Calculated properties

| Crystal | Symmetry | System | Functional | Binding energy of the first direct exciton [eV] | Lowest optically allowed excitonic transition energy [eV] | Index of refraction n at a wavelength of 589 nm accounting for electron-hole attraction |
|---|---|---|---|---|---|---|
| Ag1 Cl4 H2 Rb1 | I222, no. 23 | constrained to the RbAgH$_2$Br$_4$ lattice | HSE06+BSE | 1.698 | 3.623 | 1.766 |